Calculated properties

formula & system & theory & remark & adsorption energy E$_{ad}$ (more negative means stronger binding) [eV] \\
\hline
bare silicon (001) wafer surface, 2×1 reconstructed & reaction Sb2(g) → Sb2* (adsorption of a growth species), 2.36 nm² cell & HSE06-D3(BJ)//r2SCAN+rVV10 & not checked against measurements & -4.88 \\